DFT-LDA run on TaSi3CGe3 [Pmm2, #25] finished: formation energy per atom = 0.3 eV atom⁻¹